Calculated properties

With DD-RSH-CAM, we obtain for a Zn substitutional on Zr in ferroelectric orthorhombic ZrO$_2$ a shortest Zn–O bond length, q = +2 of 1.96 angstrom, an off-center displacement of Zn (charge state +2) of 0.42 angstrom, a shortest Zn–O bond length, q = 0 of 1.95 angstrom, an off-center displacement of Zn (charge state 0) of 0.32 angstrom, a shortest Zn–O bond length, q = -2 of 2.02 angstrom and an off-center displacement of Zn (charge state -2) of 0.21 angstrom.